DFT results

Calculations on C22H16O (P-1) with r²SCAN+rVV10 yield a hole effective mass at 27° from the a axis of 2.2 m_0, a hole mass along an axis tilted 18° from [111] of 4.0 m_0 and a hole effective mass mh* at 14° from [010] of 12 m_0.

With r²SCAN+rVV10, we obtain for ZnRe2O8·4H2O (#2) a minimum oxygen–hydrogen bond distance d_min of 0.98 Å, a minimum rhenium–oxygen bond distance d_min of 1.72 Å and a minimum zinc–oxygen bond distance d_min of 2.05 Å.

Calculations on EuF8Sb (#11) with DFT (r2SCAN) yield an energy separation to the next valence band of the same spin of 0.00 eV and a splitting between the highest spin-up and highest spin-down valence states of 0.98 eV.

With DFT (r2SCAN), we obtain for Cs2O12ScTe3 (#166) a principal component of the electric field gradient at the cesium site of -0.77 ×10²¹ V/m², a quadrupole asymmetry parameter for cesium of 0.00, a Cs quadrupolar coupling magnitude of 0.064 MHz, a maximum cesium nuclear quadrupole resonance (NQR) frequency of 0.014 MHz, a principal component of the electric field gradient at the scandium site of -1.51 ×10²¹ V/m² and a quadrupole asymmetry parameter for scandium of 0.00.

Calculations on GaMg2Si (#11) with DFT (r2SCAN) yield an average Bader charge of Mg of 1.57 e, an average Bader charge of Ga of -1.33 e and an average Bader charge of Si of -1.82 e.

Calculations on Cu4AgAu5 (P4/mmm) with DFT (r2SCAN) yield an interband imaginary permittivity ε″ at 3 eV of 7.0 and an interband imaginary permittivity ε″ at 5 eV of 4.7.

With r²SCAN+U+rVV10, we obtain for C2H7Cl2MnNO2 (#15) a magnetic moment of 0.0 μB/atom.

Calculations on CaMnTe2 (P-3m1) with r²SCAN+rVV10 yield an energy separation to the next valence band of the same spin of 0.17 eV.

Calculations on CaIn4SrY2 (#166) with DFT (r2SCAN) yield a shear modulus μ of 23.2 GPa, an E-modulus of 59.7 GPa, a ν of 0.29, a mass per unit volume of 5.58 g cm⁻³, a bulk modulus under hydrostatic loading of 47.4 GPa and a universal anisotropy index A^U of 2.9.

With r²SCAN+U, we obtain for CoGe2MgO6 (#2) a me* of 0.37 m_0.

Calculations on Ca2Pd6Zn9 (#191) with DFT (r2SCAN) yield a hyperbolic spectral bandwidth Δ(ħω) of 0.00 eV and a mean ε2 over 800–2500 nm (interband only, no Drude term) of 31.

With r²SCAN+rVV10 shifted to the HSE06 gap, we obtain for Br3IPbSn (#63) an a-axis refractive index at 589 nm of 2.50, a refractive index nb at 589 nm of 2.41 and a n (E ∥ c, λ = 589 nm) of 2.48.

With r²SCAN+rVV10, we obtain for AgBeCl3 (#14) an average Bader charge of Ag of 0.62 e, an average Bader charge of Be of 1.72 e and an average Bader charge of Cl of -0.78 e.

With r²SCAN+rVV10 shifted to the HSE06 gap, we obtain for Rb2SbTl (#11) a n(589 nm) at 38° from c of 2.08, a 589 nm refractive index along an indicatrix axis inclined at 18° to a of 3.09 and a refractive index nb at 589 nm of 3.44.

With DFT (r2SCAN), we obtain for Ba10ClF4N5 (#166) an energy separation between the two highest valence bands of 0.01 eV.

Calculations on C4LaSr (#12) with DFT (r2SCAN) yield a 4d-projected local density of states at the Fermi level per eV per strontium atom of 0.14, a 5d-projected local density of states at the Fermi level per eV per lanthanum atom of 0.45, a 4f-projected local density of states at the Fermi level per eV per lanthanum atom of 0.068 and a 2p-projected local density of states at the Fermi level per eV per carbon atom of 0.11.

Calculations on IrMnSnTi (#216) with DFT (r2SCAN) yield an absolute value of the spin moment μS at the Mn site (SOC included) of 3.52 μB.

With DFT (r2SCAN), we obtain for Sc2IrZn (P4/mmm) a density of states at the Fermi level of 0.54 per eV per atom.

Calculations on O8Pd6Y (#225) with DFT (r2SCAN) yield a mean Bader basin volume V_Bader of Y of 11.7 Å3, a mean Bader basin volume V_Bader of Pd of 19.8 Å3 and a mean Bader basin volume V_Bader of O of 10.7 Å3.

With DFT (r2SCAN), we obtain for EuKO4P (#62) a ∂Eg/∂p of 15.1 meV/GPa, a calculated hydrostatic deformation potential of the gap (dE_g/dlnV) of -1.06 eV, a calculated volume deformation potential of the minimum direct band gap of -1.06 eV, a volume dependence of the magnetic moment, ∂ln m/∂ln V of 0.01 and a bulk modulus under hydrostatic loading of 70.2 GPa.

Calculations on C10H13ClN3O3P (#2) with hybrid DFT (HSE06) yield a calculated band gap of 4.1 eV.

Calculations on BiCa2OSbSr2 (#107) with r²SCAN+rVV10 yield a hole effective mass in the ab plane of 0.25 m_0 and a c-axis hole effective mass of 2.7 m_0.

With DFT (r2SCAN), we obtain for Ca2Pd6P (C2/m) an average Bader charge of Ca of 1.39 e, an average Bader charge of Pd of -0.46 e and an average Bader charge of P of -0.01 e.

With DFT (r2SCAN), we obtain for KO12PS2Sb2 (#2) a number of 3p electrons per potassium atom in filled states of 6.0, a band center ε_3p − E_VBM of occupied K states of -11.18 eV, a number of 5s electrons per antimony atom in filled states of 1.7, a band center ε_5s − E_VBM of occupied Sb states of -5.58 eV, a number of 5p electrons per antimony atom in filled states of 1.4 and a band center ε_5p − E_VBM of occupied Sb states of -4.59 eV.

Calculations on CIPS (CuInP2S6) (#9) with r²SCAN+rVV10 yield a C11 of 118 GPa, a C12 of 35.8 GPa, a C13 of 7.6 GPa, a C22 of 116 GPa, a C23 of 7.1 GPa and a C33 of 35.5 GPa.

With DFT (r2SCAN), we obtain for Pd7Sr3Zn2 (#166) a V/N of 19 Å^3/atom.

With DFT (r2SCAN), we obtain for CaN (#12) a C46 of -3.3 GPa.

Calculations on ordered Hg0.5Zn0.5Te (#33) with DFT (r2SCAN) yield a r2SCAN gap without SOC of 0.66 eV.

With DFT (r2SCAN), we obtain for AgCr3Pd12 (#123) a 3d-projected local density of states at the Fermi level per eV per chromium atom of 1.75, a 4d-projected local density of states at the Fermi level per eV per palladium atom of 1.24 and a 4d-projected local density of states at the Fermi level per eV per silver atom of 0.14.

With r²SCAN+rVV10, we obtain for C14H18N2O5Zn (#15) a c-axis hole effective mass of 1.0 m_0.

With r²SCAN+U+rVV10, we obtain for I12LiMn5 (#12) a Js of 0.46 T and a spin polarization P at the Fermi energy of 100 %.

Calculations on Ac2K3S6Y (#12) with r²SCAN+rVV10 yield an E_hull of 16 meV atom⁻¹, an atomization energy per atom of 4.95 eV atom⁻¹, a mass per unit volume of 4.07 g cm⁻³ and a spin-orbit-corrected formation energy per atom of -2.180 eV atom⁻¹.